Computed values

IrCoSi$_2$ [Pmn2$_1$]; LAK (remark: doubtful: it includes the strain energy of another functional's geometry); energy of formation -0.4 eV per atom
B$_2$NAs [P$\bar{6}$m2]; rev-vdW-DF2; energy of formation 0.7 eV per atom
MgGeAs2 [Pna21]; PET-OMat-S+D3(BJ) (machine-learned potential); energy of formation -0.2 eV per atom
Ta4C3 [R3m]; PET-OMAD-S (machine-learned potential); energy of formation -0.6 eV per atom